Calculated properties

r²SCAN run on hcp Ru(11-20) with one adsorbed Ta atom per cell, 80 Å² surface cell finished: mean length of the Ru–Ta bonds joining the added atoms to the substrate = 2.58 Å